Calculated properties

Crystal; Case; Method; Remark; Isotropic part of the ¹⁷O hyperfine tensor [MHz]; Electron–nuclear dipolar coupling constant T for ¹⁷O (A∥ = A_iso + 2T) [MHz]
monoclinic HfO2; Ca–W complex (Ca_Hf–W_Hf), charge -2, spin 1, about C1 symmetry, nucleus: O with 2 Hf at 2.04 to 2.09 Å and 1 W at 2.07 Å, 2.07 Å from the atom with the most spin; r²SCAN on HSE06 geometries; in a test radical the isotropic part was over 25% off the all-electron value; -1.97; -2.48